Simulation summary

Au in an interstitial position (Au_i) in beta-silicon nitride (net spin 1 μB at charge -2 and 0 μB at charge -3) was studied in DD-r2SCAN (remark: one charge is never the lowest (negative U)), where its (2-/3-) thermodynamic transition level above the valence band edge equals 5.74 eV and its (2-/3-) thermodynamic transition level below the conduction band edge equals 1.21 eV.

Within spin-polarized r2SCAN+rVV10 on geometries relaxed without spin, a shorted capacitor of polar (Pca21) Hf0.5Zr0.5O2 (001) between Ti-ended TiN(111) electrodes (8 cation planes thick, ordered alloy, rock-salt TiN strained to fit the film, abrupt single-domain model, polarization counted from cubic fluorite, with 1/2 N added for each outermost cation at its top interface, at the bottom electrode) (remark: the same calculation in r2SCAN+rVV10 missed its lab check; a band edge is near the Fermi level in r2SCAN+rVV10, so carriers may spill into the film; includes any change in the interface's bonding) is found to have a Φn(P away from electrode) − Φn(P toward electrode) of 0.28 eV.